Calculated properties

O vacancy with added N near the amorphous Al₂O₃/amorphous InGa₃Zn₂O₈ interface, a-InGa₃Zn₂O₈ side of interface 1, d = 1.1 Å by DFT-r2SCAN (remark: one site in one model; the glass itself may hold the carrier; includes a wider rearrangement of the stack; the same calculation in HSE06 missed its lab check) -> thermodynamic transition level ε(+2/-1) relative to the valence band maximum of amorphous InGa₃Zn₂O₈ 1.17 eV
an O vacancy with added 2 H near the interface of amorphous HfO2 on amorphous InGa3Zn2O8, 1.0 Å into the amorphous HfO2 from interface 1 by TASK (remark: one site in one model; one charge is only metastable; the same calculation in HSE06 missed its lab check) -> thermodynamic transition level ε(+2/0) relative to the valence band maximum of amorphous InGa₃Zn₂O₈ 2.81 eV